First-principles data

At the HSE06 level, a complex of hafnium on the yttrium site and interstitial oxygen in bixbyite Y₂O₃ (charge 0, spin 1/2, on the Y site with 6 O at a mean 2.28 Å, about C1 symmetry, nucleus: Y with 6 O at 2.25 to 2.30 Å, 4.15 Å from the atom with the most spin) (remark: this charge is never the stable one; the isotropic part lacks core polarization) shows a ⁸⁹Y isotropic hyperfine coupling constant of -4.04 MHz and an anisotropic ⁸⁹Y hyperfine parameter b (A∥ = a + 2b) of -1.52 MHz.